Li_{i}[0] in α-Ga2O3 [R-3c, no. 167] (O-rich environment, 40 atoms per supercell) was studied in MACE-MPA-0 (machine-learned potential), where its defect formation energy equals -0.89 eV.